| Formula | System | Functional | Length of the developing hydrogen–iodine bond [Å] | Mayer bond order of the forming H-I bond |
|---|---|---|---|---|
| transition state for conversion of SiH2I2 and CH3CH2OH into SiH2IOCH2CH3 and HI by homogeneous vapor-phase protonolysis | along the singlet reaction coordinate | ωB97X-D3(BJ) | 2.18 | 0.30 |